Simulation summary

Q: What does r²SCAN give for Ca2 Rh1 Zn1 in P21/m, monoclinic?
A: The single-crystal elastic constant C44 is 27.8 GPa, the single-crystal elastic constant C55 is 22.4 GPa, the single-crystal elastic constant C66 is 27.1 GPa, the single-crystal elastic constant C15 is 2.8 GPa, the single-crystal elastic constant C25 is 0.3 GPa and the single-crystal elastic constant C35 is -4.8 GPa.

Q: What does r²SCAN give for Ag1 Al1 F6 Sr1 in P-31c, trigonal?
A: The ratio of bulk to shear moduli (K/G) is 2.88, the longitudinal sound velocity vL is 4.66 km/s, the shear-wave speed cs is 2.27 km/s, the average sound velocity is 2.55 km/s, the Debye characteristic temperature is 310 K and the minimum lattice thermal conductivity κ_min is 0.85 W/(m·K).

Task: estimate the r2SCAN+rVV10 result for KGaCl4 in Pnma.
Answer: theoretical density 2.45 g/cc

Task: estimate the HSE result for La1 O12 Pd7 in Im-3, cubic.
Answer: computed bandgap Eg for a single spin orientation 0.84 eV

Q: What does r²SCAN give for Ge5 Pt6 in P21/m, monoclinic (remark: metallic, and in good metals electrons carry most of the heat)?
A: The ratio of bulk to shear moduli (K/G) is 2.96, the longitudinal sound velocity vL is 4.13 km/s, the shear-wave speed cs is 1.99 km/s, the average sound velocity is 2.24 km/s, the Debye characteristic temperature is 262 K and the minimum lattice thermal conductivity κ_min is 0.70 W/(m·K).

Q: What does r2SCAN+rVV10 give for S6 Sb3 Sc1 in P21/m, monoclinic?
A: The Vzz(Sc) is 0.64 ×10²¹ V/m², the EFG asymmetry (Sc) is 0.40, the magnitude of the Sc quadrupole coupling constant is 3.43 MHz and the frequency of the uppermost Sc NQR line is 0.722 MHz.

Task: estimate the r²SCAN result for Cu4 In1 Mn1 in P63mc, hexagonal.
Answer: density of states at the Fermi energy 0.27 per eV per atom

Task: estimate the r²SCAN result for Eu1 H6 Sr1 Tc1 in F-43m, cubic.
Answer: Vzz(Sr) 2.09 ×10²¹ V/m², EFG asymmetry (Sr) 0.00, magnitude of the Sr quadrupole coupling constant 15.4 MHz, frequency of the uppermost Sr NQR line 2.57 MHz, Vzz(Eu) 7.06 ×10²¹ V/m² and EFG asymmetry (Eu) 0.00

Task: estimate the r2SCAN+rVV10 result for Se6 Te1 Ti3 in P-3m1, trigonal.
Answer: Vzz(Te) -76.6 ×10²¹ V/m² and EFG asymmetry (Te) 0.00

Task: estimate the r²SCAN result for Zn2In3Ga4 in C2/m.
Answer: R(450 nm) 86 %, R(550 nm) 86 %, R(633 nm) 87 % and R(650 nm) 87 %

Q: What does HSE give for C6H6CdN8O4 in C2/c, monoclinic?
A: The computed direct band gap is 5.79 eV and the bandgap calculated with spin–orbit coupling (SOC) is 5.77 eV.

Q: What does r²SCAN give for Cu6 Se8 Ta1 V1 in P-4m2, tetragonal?
A: The single-crystal elastic constant C11 is 69.7 GPa, the single-crystal elastic constant C12 is 28.7 GPa, the single-crystal elastic constant C13 is 18.2 GPa, the single-crystal elastic constant C33 is 80.1 GPa, the single-crystal elastic constant C44 is 20.3 GPa and the single-crystal elastic constant C66 is 30.8 GPa.

Task: estimate the r2SCAN+rVV10 result for Bi1 In1 Mg1 in F-43m, cubic.
Answer: mean Bader charge on magnesium atoms 1.48 e, mean Bader charge on indium atoms -0.28 e and mean Bader charge on bismuth atoms -1.20 e

Q: What does r2SCAN + SOC give for Be1 O2 Zn1 in I-42d, tetragonal?
A: The spin splitting of the valence band is 0.00 meV and the energy separation of the spin-split conduction bands is 0.00 meV.

Q: What does r²SCAN give for Au3 Ga4 Pd1 Sr2 in P-4m2, tetragonal?
A: The single-crystal elastic constant C11 is 120 GPa, the single-crystal elastic constant C12 is 40.9 GPa, the single-crystal elastic constant C13 is 72.5 GPa, the single-crystal elastic constant C33 is 101 GPa, the single-crystal elastic constant C44 is 28.7 GPa and the single-crystal elastic constant C66 is 16.2 GPa.

Task: estimate the r2SCAN+U result for RbVO(PO4) in P212121.
Answer: mean Bader charge on rubidium atoms 0.91 e, mean Bader charge on vanadium atoms 2.12 e, mean Bader charge on phosphorus atoms 3.87 e and mean Bader charge on oxygen atoms -1.38 e

Q: What does r²SCAN give for Cu1 Eu1 O1 Se1 in P4/nmm, tetragonal?
A: The Drude plasma frequency is 1.39 eV, the square root of the mean-square Fermi velocity is 1.18 ×10⁵ m/s, the ρ·λ is 38.1 ×10⁻¹⁶ Ω m², the lowest plasma frequency ωp is 0.81 eV, the ωp,max is 1.60 eV and the ρ × λ (best axis) is 30.4 ×10⁻¹⁶ Ω m².

Q: What does r²SCAN give for Hf1 Rh2 Zn1 in Fm-3m, cubic?
A: The minimum hafnium–rhodium bond distance d_min is 2.70 Å and the minimum rhodium–zinc bond distance d_min is 2.70 Å.

Q: What does r²SCAN give for Pt7 Ti3 in C2/m, monoclinic?
A: The mean Bader charge on titanium atoms is 1.65 e and the mean Bader charge on platinum atoms is -0.71 e.

Q: What does r²SCAN give for Ba1 Cs2 O7 P2 in P21/c, monoclinic?
A: The hole effective mass along [010] is 11 m₀, the hole effective mass at 7° from the normal to the bc plane is 11 m₀ and the hole eff. mass (7° from c) is 21 m₀.

Task: estimate the r2SCAN+rVV10 result for Au1 Ba1 Se3 Y1 in Pnma, orthorhombic.
Answer: ΔE_hull 30 meV/atom, atomization energy per atom 4.82 eV atom⁻¹, theoretical density 6.77 g/cc and SOC-corrected formation energy -1.734 eV atom⁻¹

Q: What does HSE give for AgH3F4 in R-3c?
A: The computed direct band gap is 4.75 eV, the bandgap calculated with spin–orbit coupling (SOC) is 4.58 eV and the computed direct gap Eg,dir with spin-orbit coupling included is 4.58 eV.

Q: What does r²SCAN give for Sc2Zr3Ge4 in P21/c?
A: The Vzz(Sc) is 1.20 ×10²¹ V/m², the EFG asymmetry (Sc) is 0.86, the magnitude of the Sc quadrupole coupling constant is 6.40 MHz and the frequency of the uppermost Sc NQR line is 1.26 MHz.

Task: estimate the r²SCAN result for TaNbV2Ni2 in Amm2.
Answer: N_5d(EF) of Ta in states/(eV·Ta atom) 0.82, N_4d(EF) of Nb in states/(eV·Nb atom) 0.93, N_3d(EF) of V in states/(eV·V atom) 0.87 and N_3d(EF) of Ni in states/(eV·Ni atom) 0.61